Computed values

hexagonal CaNi₃Si₂ [P6/mmm, hexagonal], neutral N interstitial defect, vs. pure elements, 36 atoms/cell / TM (remark: doubtful: it includes the strain energy of another functional's geometry) / defect formation energy 0.27 eV
orthorhombic La₃Ga₃Ge [Imm2, orthorhombic], neutral antisite Ga on the Ge sublattice, vs. pure elements, 35 atoms/cell / PET-OMAD-S (machine-learned potential) / defect formation energy 0.48 eV
Cs2SbSnH [P-1], neutral Cs vacancy (15-fold site), 30-atom cell, from the pure elements / GGA-PBEsol / defect formation energy 1.70 eV
hexagonal Ag₃Zn₃In [P6₃/m, hexagonal], neutral antisite Zn on the Ag sublattice, vs. pure elements, 28 atoms/cell / SG4 (remark: doubtful: it includes the strain energy of another functional's geometry) / defect formation energy 0.27 eV
hexagonal Nb₂IrCo₃ [P6₃/mmc, hexagonal], neutral Nb monovacancy, vs. pure elements, 36 atoms/cell / r2SCAN+rVV10 (remark: doubtful: the cells may be in different spin or electronic states, so their differences needn't come from the stated change) / defect formation energy 1.60 eV
Bi4Sb2SeTe8, neutral Se-on-Sb antisite in a sheet, 30-atom cell, from the pure elements / PBEsol+D3(BJ) (remark: doubtful: it includes the strain energy of another functional's geometry) / defect formation energy 1.27 eV
hexagonal RaThN₂ [P6₃/mmc, hexagonal], neutral Ra monovacancy, vs. pure elements, 32 atoms/cell / GGA-PBEsol (remark: doubtful) / defect formation energy 2.98 eV
monoclinic SrNiGe₂ [P2/m, monoclinic], neutral antisite Ni on the Ge sublattice (site 2 of 3), vs. pure elements, 32 atoms/cell / PET-OMat-S (machine-learned potential) / defect formation energy 0.89 eV
FeZnSnO4 [Imma], neutral H interstitial, 28-atom cell, from the pure elements / GGA-PBEsol / defect formation energy 0.66 eV
GaAl3P4 [Amm2], neutral P vacancy (next to 4 Al), 32-atom cell, from the pure elements / HSE (remark: doubtful: it includes the strain energy of another functional's geometry) / defect formation energy 4.67 eV
triclinic AuCu₅Sn₅Bi [P1, triclinic], neutral Au self-interstitial, vs. pure elements, 24 atoms/cell / HSE (remark: doubtful: it includes the strain energy of another functional's geometry) / defect formation energy 0.41 eV
ZrNb3C4 [R-3m], neutral Zr-on-Nb antisite (site 1 of 2), 32-atom cell, from the pure elements / AM05 (remark: doubtful: it includes the strain energy of another functional's geometry) / defect formation energy -0.68 eV